Simulation summary

Q: What does rev-vdW-DF2 give for AlH2Cl adsorbed on Al/Co-terminated CoAl(110) (remark: this method missed its lab check on binding energies)?
A: The adsorption free energy in the harmonic approximation at 200 °C and 10 Pa is -2.34 eV, the adsorption free energy in the harmonic approximation at 300 °C and 10 Pa is -2.11 eV and the adsorption free energy in the harmonic approximation at 400 °C and 10 Pa is -1.87 eV.

Q: What does PBEsol ΔSCF on r2SCAN geometries give for the carbon-chlorine pair ($\mathrm{C_{O}}$–$\mathrm{Cl_{O}}$) in monoclinic Ga$_{2}$O$_{3}$ (charge -1, on the O site with 4 Ga at 1.87 to 2.07 Å and the O site with 3 Ga at 1.84 to 1.94 Å, atom: Ga with 1 C at 1.95 Å, 4 O at 1.98 to 2.09 Å and 1 Cl at 2.50 Å, 1.9 Å from the defect) (remark: such values missed their lab check, which had only other elements)?
A: The Ga 2p binding energy shift with respect to the corresponding site in the pristine bulk is -0.95 eV and the Ga 2p BE shift referenced to the mean over Ga sites in the pristine host is -1.01 eV.

Q: What does r2SCAN+rVV10 give for the reaction Si-O + HF → Si-F + H-O of one molecule with one Si-O bond in amorphous silicon oxycarbide with 9% C and no H (modelled as Si42C10O64) (at one 1.68 Å bond picked for a low product, with the attacked Si bonded to 3 O and 1 C, and the leaving O to 2 Si at an angle of 125° to the bond, with the molecule beside it, before it reacts) (remark: the glass is a bond-switching model)?
A: The distance of the departing oxygen atom from the attacked silicon atom is 1.71 Å, the Si(attacked)–F(molecule) distance is 3.29 Å, the distance between the F of the molecule and the transferred H is 0.95 Å and the distance between the leaving O and the transferred H is 1.82 Å.

Q: What does transition-state theory on r2SCAN-D4//PBE0-D3(BJ) with Lindemann falloff give for the gas-phase reaction Si(CH3)3(N(C(CH3)(NCH3))(CH3)) → HMe-amd + Si(CH2)(CH3)2 (HMe-amd: N,N'-dimethylacetamidine) (remark: the same calculation in ωB97M-V missed its lab check on main-group rates; the saddle lies below the separated products)?
A: The log10 of the first-order rate constant in s⁻¹ at 300 °C under 100 Pa of N$_{2}$ is -10.8.

Q: What does HSE06 on r2SCAN+rVV10 geometries give for B1-phase Zn$_{0.67}$Mg$_{0.33}$O with Y occupying 8.33% of the cation sites and 4.17% of the cation sites vacant for charge compensation (σ = 0, single SQS configuration, Zn$_{26}$Mg$_{16}$Y$_{4}$O$_{48}$) (remark: this method missed its lab check)?
A: The calculated electronic band gap (counting any defect levels) is 3.7 eV.

Q: What does HSE06 on r2SCAN geometries give for an O atom (bonded to 2 Ga and 1 Zn; 2.99 Å from the defect) at an O vacancy holding two H (charge +2; as one H on metal and a hydroxyl; the missing O was bonded to 2 In and 2 Zn; nearest metals In at 2.0 Å, In at 2.2 Å, Zn at 2.2 Å, Zn at 2.3 Å and Ga at 3.4 Å) in InGaZnO$_{4}$ in a low-density amorphous state at 5.24 g/cm³ (remark: such values missed their lab check; a learned potential made the glass)?
A: The C_Q(¹⁷O) is 4.19 MHz.

Q: What does r2SCAN+rVV10 give for 2,2,6,6-tetramethyl-3,5-heptanedione (enol) adsorbed on Mo(110), with half a layer of O in threefold hollows (2×1) (intact molecule, surface coverage 0.55 nm^-2) (remark: at best metastable, as a reacted form is lower in r2SCAN+rVV10)?
A: The net Bader charge of the adsorbate is 0.03 e and the work function change upon adsorption is -1.10 eV.

Q: What does HISS give for near-interface oxygen vacancy in a-ZrO$_{2}$/a-Al$_{2}$O$_{3}$ (a-ZrO$_{2}$ side, 3.1 Å from interface 2, site with 2 Zr nearest neighbors) (remark: one site in one model; a lower structure may be missing; the same calculation in HSE06 missed its lab check)?
A: The Fermi level above the amorphous ZrO$_{2}$ VBM at which charge states +2 and +1 have equal formation energy is 4.51 eV.

Q: What does harmonic transition-state theory on r2SCAN+rVV10//rev-vdW-DF2 give for the reaction Cu(dmap)2* → Cu(CH3N(CH3)CH2C(CH3)O)(dmap)* + H* on Al-terminated θ-CuAl2(001) precovered with 5.5 CH3 per nm² (1.83 nm² cell, dmap: 1-dimethylamino-2-propoxide) (remark: the same calculation in rev-vdW-DF2 missed its lab check on clean surfaces' barriers; the surface itself rearranges; the layer rearranges into a higher form than its reference, and a lower one may exist; may be too fast, as any rise to the separated fragments isn't counted)?
A: The log10(k$_{f}$/s⁻¹) at 200 °C is -4.7, the log10(k$_{f}$/s⁻¹) at 300 °C is -1.6, the log10(k$_{f}$/s⁻¹) at 400 °C is 0.7 and the log10 γ (reaction probability per gas-phase collision with the surface, no blocking by the layer, 300 °C) is 0.0.

Q: What does scalar-relativistic PBE0 give for the cadmium–tantalum neutral-atom pair in isolation (lowest-energy state found, zero impact parameter, as a function of c.m. collision energy) (remark: not checked against measurements; lacks spin-orbit coupling, which matters here)?
A: The closest-approach distance at 1 eV is 2.298 Å, the closest-approach distance at 3 eV is 2.081 Å, the closest-approach distance at 10 eV is 1.791 Å, the closest-approach distance at 30 eV is 1.510 Å and the closest-approach distance at 100 eV is 1.214 Å.

Task: estimate the harmonic transition-state theory on optB88-vdW//rev-vdW-DF2 result for the reaction H2O* + I* → HI* + OH* on Si-terminated MnP-type RhSi(011) (axes b < a < c) (remark: the same calculation in rev-vdW-DF2 missed its lab check on barriers; a lower minimum lies just before the saddle; the saddle is mainly another motion than the bond's breaking).
Answer: log10(k$_{f}$/s⁻¹) at 200 °C, per site at unit coverages 9.6, log10(k$_{f}$/s⁻¹) at 300 °C, per site at unit coverages 10.0 and log10(k$_{f}$/s⁻¹) at 400 °C, per site at unit coverages 10.3

Task: estimate the r2SCAN-D4//ωB97X-D3(BJ) result for gaseous WF3Cl2 (name: dichlorotrifluorotungsten) (remark: not checked against measurements).
Answer: VIE 8.84 eV, adiabatic ionization energy 8.45 eV, EA_v 1.95 eV, adiabatic electron affinity E$_{ea}$ 2.65 eV and vertical detachment energy (VDE) of the anion 3.09 eV

Task: estimate the rev-vdW-DF2 result for CO$_{2}$_ads → CO_ads + O_ads on silicon-terminated Mo$_{5}$Si$_{3}$(110) (remark: this method missed its lab check).
Answer: transition-state energy relative to the adsorbed reactant 0.52 eV and TS energy vs. gas-phase reactant -0.10 eV

Task: estimate the harmonic transition-state theory on rev-vdW-DF2 result for HCO(ads) → CH(ads) + O(ads) on the Rh(111) surface (remark: this method missed its lab check on barriers).
Answer: log10(k$_{f}$/s⁻¹) at 200 °C -0.4, log10(k$_{f}$/s⁻¹) at 300 °C 1.9, log10(k$_{f}$/s⁻¹) at 400 °C 3.5 and common logarithm of the rate constant of the back reaction in s⁻¹ per site, at 300 °C and unit coverages -1.5

Q: What does DFT-r2SCAN give for Si (Fd-3m) with Al on 1.56% of the Si sites (7.7×10²⁰ cm⁻³) (periodic array of neutral dopants, at the undoped r2SCAN lattice, no spin-orbit coupling) (remark: not checked against measurements)?
A: The Fermi level position below the valence band maximum is 0.240 eV and the E$_{C}$ − E$_{F}$ is 0.951 eV.

Task: estimate the rev-vdW-DF2 result for AlH(CH$_{3}$)$_{2}$I* → AlH(CH$_{3}$)I* + CH$_{3}$* on Al-terminated Al$_{3}$Ti(110) (remark: this method missed its lab check; a bond is so stretched that an adsorbate may be little more than its pieces; only an estimate, as no saddle converged).
Answer: transition-state energy relative to the adsorbed reactant 0.19 eV